[DFT (LDA)] Zr3IrNi2Zn3 (space group P-62m, #189), (10-10) slab, film thickness 18.3 Å: density of states within about 0.2 eV of the Fermi energy = 0.807 states/eV per atom
[AM05] SrAuGa2Sn (space group Imm2), (010) surface, 9.3 Å film (remark: doubtful): density of states within about 0.2 eV of the Fermi energy = 0.454 states/eV per atom
[DFT-HSE06] Ba2ZnIn (space group Fm-3m), (110) surface, 14.5 Å film: density of states within about 0.2 eV of the Fermi energy = 0.795 states/eV per atom
[r2SCAN+rVV10] MoRu2Ni2 (space group I4mm, #107), (110) slab, film thickness 7.4 Å: density of states within about 0.2 eV of the Fermi energy = 1.384 states/eV per atom
[vdW-DF-cx+SOC] UFe2Si2 (space group I4/mmm, #139): density of states within about 0.2 eV of the Fermi energy = 1.067 states/eV per atom, maximum local spin moment = 0.096 Bohr magnetons, largest absolute orbital contribution to an atom's magnetic moment = 0.073 Bohr magnetons
[r2SCAN+rVV10] MoRu2Co (space group P-6m2, #187), (11-20) slab, film thickness 8.1 Å: density of states within about 0.2 eV of the Fermi energy = 0.849 states/eV per atom, spin polarisation of the electronic states near the Fermi level = -20.51 %, maximum local spin moment = 2.135 Bohr magnetons
[DFT-PBEsol] Gd2AgZn (space group P4/mmm, #123), (110) slab, film thickness 5.1 Å: density of states within about 0.2 eV of the Fermi energy = 1.898 states/eV per atom, spin polarisation of the electronic states near the Fermi level = -15.40 %, maximum local spin moment = 7.074 Bohr magnetons
[HISS] Zr6AlAs2 (space group P-62m, #189), (10-10) slab, film thickness 6.3 Å: density of states within about 0.2 eV of the Fermi energy = 0.794 states/eV per atom
[HSE03] SrPd2GaSi (space group P4/nmm, #129), (100) slab, film thickness 8.6 Å (remark: doubtful): density of states within about 0.2 eV of the Fermi energy = 0.530 states/eV per atom
[r2SCAN+rVV10] VW8 (space group I4/mmm, #139), (110) slab, film thickness 6.6 Å: density of states within about 0.2 eV of the Fermi energy = 0.843 states/eV per atom
[DFT (LDA)] Mg4NiCu2 (space group R-3m, #166): density of states within about 0.2 eV of the Fermi energy = 0.416 states/eV per atom
[DFT-r2SCAN] W4Mo4Cr (space group Fmmm, #69), (010) slab, film thickness 9.3 Å (remark: doubtful): density of states within about 0.2 eV of the Fermi energy = 0.608 states/eV per atom
[vdW-DF2] Nb5Ru (space group P4/mmm, #123): density of states within about 0.2 eV of the Fermi energy = 0.764 states/eV per atom
[r2SCAN+SOC] ZrNi5B2 (space group Immm, #71): density of states within about 0.2 eV of the Fermi energy = 0.412 states/eV per atom
[DFT-HSE06] Ti2TaBi, (110) film, about 12 Å thick, with As for the outermost Bi: density of states within about 0.2 eV of the Fermi energy = 0.557 states/eV per atom
[DFT (LDA)] YNi2CuGa4 (space group R-3m, #166), (11-20) slab, film thickness 8.1 Å (remark: doubtful): density of states within about 0.2 eV of the Fermi energy = 0.455 states/eV per atom
[DFT (LDA)] YScPd2 (space group P4/mmm), (110) surface, 9.5 Å film (remark: doubtful): density of states within about 0.2 eV of the Fermi energy = 0.705 states/eV per atom
[DFT-PBEsol] FeSi2, (110) film, about 8 Å thick: density of states within about 0.2 eV of the Fermi energy = 0.709 states/eV per atom
[vdW-DF3-opt2] PdNb2S4Se2 (space group C2/m, #12), ultrathin sheet, layer count 2: density of states within about 0.2 eV of the Fermi energy = 0.174 states/eV per atom
[DFT-HSE06] TaNbWRu (space group F-43m) (remark: doubtful): density of states within about 0.2 eV of the Fermi energy = 0.225 states/eV per atom
[r2SCAN+SOC] La2AuAl6Ge4 (space group R-3m), (10-11) surface, 3.7 Å film: density of states within about 0.2 eV of the Fermi energy = 0.454 states/eV per atom
[HSEsol+SOC] BaPtZn3 (space group I4mm, #107), (100) slab, film thickness 8.8 Å (remark: doubtful: the cells may differ in a second way, such as a distortion that only some of them made, so their differences needn't come from the stated change): density of states within about 0.2 eV of the Fermi energy = 0.380 states/eV per atom
[optPBE-vdW] Ti2NbRu6Al3 (space group P-3m1, #164), (10-10) slab, film thickness 7.4 Å: density of states within about 0.2 eV of the Fermi energy = 0.748 states/eV per atom
[DFT-PBEsol] SrPtCuAl5 (space group Imm2): density of states within about 0.2 eV of the Fermi energy = 0.271 states/eV per atom, Voigt–Reuss–Hill shear modulus = 54.99 GPa, Hill Young's modulus E_H = 136.2 GPa, Poisson's ratio from the Hill-averaged bulk and shear moduli = 0.239, polycrystalline longitudinal sound velocity = 5.400 km/s, polycrystalline transverse sound velocity = 3.163 km/s
[DFT-PBEsol] ordered Ta0.5Nb0.5W3 (space group Imm2, #44), (010) slab, film thickness 9.0 Å: density of states within about 0.2 eV of the Fermi energy = 0.660 states/eV per atom
[DFT-HSE06] La4RhIn (space group C2/c, #15), (001) slab, film thickness 11.2 Å: density of states within about 0.2 eV of the Fermi energy = 0.819 states/eV per atom
[DFT-HSE06] ZrTa2WC4 (space group I-4m2), (100) surface, 11.2 Å film: density of states within about 0.2 eV of the Fermi energy = 0.241 states/eV per atom
[optB86b-vdW] Ca3Pd, (010) surface slab, slab thickness of about 10 Å: density of states within about 0.2 eV of the Fermi energy = 0.672 states/eV per atom
[DFT-r2SCAN] Ti5PtZn2 (space group I4/mmm, #139), (100) slab, film thickness 9.5 Å: density of states within about 0.2 eV of the Fermi energy = 1.264 states/eV per atom
[r2SCAN+SOC] Y2IrSi2 (space group P4/mbm), (100) surface, 12.9 Å film: density of states within about 0.2 eV of the Fermi energy = 0.573 states/eV per atom
[SOGGA] W2MoCo3 (space group Pmm2, #25), (110) slab, film thickness 6.4 Å: density of states within about 0.2 eV of the Fermi energy = 1.307 states/eV per atom
[DFT-PBEsol] Sr5Mg, (10-10) surface slab, film thickness ca. 12 Å, Miller–Bravais indices {11-20} in the underlying hexagonal lattice (remark: doubtful): density of states within about 0.2 eV of the Fermi energy = 1.013 states/eV per atom